* C3H5N3O5Sr (Ima2): r2SCAN+rVV10 hole mass (along a) 8.7 m_e, hole mass (along b) 14 m_e, hole mass (along c) 16 m_e
* Sc8C3OSe4 (R-3m): r2SCAN formation energy -1.66 eV/atom
* 6H-zinc sulphide: r2SCAN electron density of states mass 0.20 m_e, effective density of conduction states at 300 K 2.3e+18 per cm³, distance to the next conduction band 0.76 eV, hole mass 1.1 m_e, hole density of states mass 1.8 m_e, effective density of valence states at 300 K 6.2e+19 per cm³; vs experiment: ZnS (phase not stated): hole mass 0.58 m_e
* Cs3RbCr2O8 (P-3m1): r2SCAN electron mass (in the ab plane) 6.3 m_e, electron mass (along c) 4.2 m_e